Calculated properties

SCAN gives AuAgCd2 (Fm-3m, No. 225) a DOS within ~0.2 eV of EF of 0.239 states/eV per atom and a mean Fermi velocity ⟨vF⟩ of 14.89 10⁵ m/s. DFT-LDA gives Pb5C4Ge (R3m) (at 6 GPa) a DOS within ~0.2 eV of EF of 0.196 states/eV per atom. GGA-PBEsol gives full-Heusler CrRu2Al (Fm-3m, No. 225) (remark: not the ground state) a DOS within ~0.2 eV of EF of 0.797 states/eV per atom, a mean Fermi velocity ⟨vF⟩ of 1.864 10⁵ m/s, a spin polarisation near the Fermi level of 84.71 % and a maximum atom-resolved spin moment of 1.194 μ_B. r²SCAN predicts that TaNb2N3 (P-3m1, No. 164) (under 5 GPa) has a DOS within ~0.2 eV of EF of 0.426 states/eV per atom. revPBE gives theta-Ni2Si (under 10 GPa) (remark: doubtful: the average over energy may be far from the value at the Fermi level itself, and can even change the other way) a DOS within ~0.2 eV of EF of 0.572 states/eV per atom. rev-vdW-DF2 predicts that InBP2 (P-3m1, No. 164) has a DOS within ~0.2 eV of EF of 0.355 states/eV per atom. r²SCAN gives Mo4AlCP2 (P-3m1, No. 164) a DOS within ~0.2 eV of EF of 0.687 states/eV per atom. GGA-PBEsol gives Ag3Cu3Sn2 (Pm, No. 6) ((001) in-plane biaxial strain of -1.5%) a DOS within ~0.2 eV of EF of 0.279 states/eV per atom, a strain energy of 3.731 meV atom⁻¹ and a mean in-plane stress σ∥ (positive = tensile) of -2.358 GPa. GGA-PBEsol gives Ag5CdGe2 (Pmm2, No. 25) a DOS within ~0.2 eV of EF of 0.274 states/eV per atom. GGA-PBE gives AuSn8Sb (C222, No. 21) ((001) in-plane biaxial strain of +2.25%) a DOS within ~0.2 eV of EF of 0.488 states/eV per atom, a strain energy of 5.241 meV atom⁻¹ and a mean in-plane stress σ∥ (positive = tensile) of 1.277 GPa. GGA-PBEsol gives PtCoSi2 (Pmc21, No. 26) (-1.2% uniaxial deformation along [100]) a DOS within ~0.2 eV of EF of 0.261 states/eV per atom. r²SCAN gives WAs (P63mc, No. 186) a DOS within ~0.2 eV of EF of 0.893 states/eV per atom and a mean Fermi velocity ⟨vF⟩ of 3.686 10⁵ m/s. LAK predicts that PbSi3C2Ge2 (Cmm2, No. 35) has a DOS within ~0.2 eV of EF of 0.255 states/eV per atom. GGA-PBEsol predicts that Li2RhAl (F-43m, No. 216) (+1.2% uniaxial deformation along [110]) has a DOS within ~0.2 eV of EF of 0.330 states/eV per atom, a mean Fermi velocity ⟨vF⟩ of 7.825 10⁵ m/s, a strain energy of 0.786 meV atom⁻¹ and a uniaxial tensile stress (negative in compression) of 1.520 GPa. r2SCAN+rVV10 predicts that Au2Ga2SSe3 (P3m1) has a DOS within ~0.2 eV of EF of 0.321 states/eV per atom. GGA-PBEsol gives CaGa5 (P-6m2, No. 187) a DOS within ~0.2 eV of EF of 0.555 states/eV per atom. GGA-PBE predicts that Fe4PtNi3 (Cmmm, No. 65) (-1% uniaxial deformation along [010]) has a DOS within ~0.2 eV of EF of 0.630 states/eV per atom, a spin polarisation near the Fermi level of -46.48 %, a maximum atom-resolved spin moment of 2.715 μ_B, a strain energy of 0.788 meV atom⁻¹ and a uniaxial tensile stress (negative in compression) of -2.023 GPa. r²SCAN gives MoRhAl (Pmmm, No. 47) a DOS within ~0.2 eV of EF of 1.010 states/eV per atom and a mean Fermi velocity ⟨vF⟩ of 4.034 10⁵ m/s. r²SCAN predicts that La2MnAlO6 (P4/mmm, No. 123) (under 4 GPa) has a DOS within ~0.2 eV of EF of 0.075 states/eV per atom and a maximum atom-resolved spin moment of 3.268 μ_B. r²SCAN predicts that Mg4MnN4 (P-43m, No. 215) has a DOS within ~0.2 eV of EF of 0.207 states/eV per atom and a spin polarisation near the Fermi level of 100 %. GGA-PBEsol gives CoSi (P63/mmc, No. 194) (relaxed from the NiAs structure type) a DOS within ~0.2 eV of EF of 0.489 states/eV per atom, a mean Fermi velocity ⟨vF⟩ of 5.429 10⁵ m/s, a G_VRH of 46.88 GPa, a Hill-averaged Young's modulus of 130.4 GPa and a relative energy vs. the P213 polymorph of 279.9 meV atom⁻¹. DFT-LDA predicts that WReS2Se2 (P-6m2) (+1.6% biaxial strain in the (11-20) plane, other dimensions held) has a DOS within ~0.2 eV of EF of 0.399 states/eV per atom. r2SCAN+rVV10 predicts that L12 TaCo3 (Pm-3m) (+1.5% biaxial strain in the (110) plane, other dimensions held) has a DOS within ~0.2 eV of EF of 0.731 states/eV per atom and a mean Fermi velocity ⟨vF⟩ of 2.920 10⁵ m/s. GGA-PBEsol gives HfTiN (Cmmm) (-1% uniaxial strain along [100]) a DOS within ~0.2 eV of EF of 0.454 states/eV per atom, a strain energy of 1.557 meV atom⁻¹ and a uniaxial tensile stress (negative in compression) of -3.598 GPa. PBE+D3(BJ) gives SnWS2Se2 (P-6m2, No. 187) a DOS within ~0.2 eV of EF of 0.295 states/eV per atom. DFT-LDA gives GeSb2Se2Te2 (R-3m, No. 166) ((0001) in-plane biaxial strain of +3%) a DOS within ~0.2 eV of EF of 0.205 states/eV per atom, a strain energy of 11.11 meV atom⁻¹ and a mean in-plane stress σ∥ (positive = tensile) of 2.087 GPa. DFT-LDA predicts that Ag (R-3m, No. 166) (under 8 GPa) has a DOS within ~0.2 eV of EF of 0.273 states/eV per atom and a mean Fermi velocity ⟨vF⟩ of 12.98 10⁵ m/s. GGA-PBEsol predicts that HgGa2As2 (Cmmm) (remark: doubtful) has a DOS within ~0.2 eV of EF of 0.383 states/eV per atom. GGA-PBEsol predicts that an ultrathin sheet of MoReS3Se (+0.75% uniaxial strain along the shortest lattice vector) has a DOS within ~0.2 eV of EF of 0.491 states/eV per atom, a strain energy of 0.510 meV atom⁻¹ and a 2D uniaxial stress σ (positive in tension) of 0.779 N/m. GGA-PBE gives Ni3PdGeSi3 (Pm, No. 6) a DOS within ~0.2 eV of EF of 0.278 states/eV per atom. r²SCAN gives HfRhGe (P-62m) (+1.5% biaxial strain in the (10-10) plane) a DOS within ~0.2 eV of EF of 0.546 states/eV per atom, a strain energy of 6.507 meV atom⁻¹ and a mean in-plane stress σ∥ (positive = tensile) of 4.362 GPa. GGA-PBEsol gives InBNAs (R3m, No. 160) a DOS within ~0.2 eV of EF of 0.039 states/eV per atom.